formula	space group	theory	mixing energy relative to Sb2Se2Te and Sb2Se2S in the R-3m structure [meV per atom]
ordered Sb2Se2Te0.5S0.5	P2/m	r2SCAN+rVV10	19.23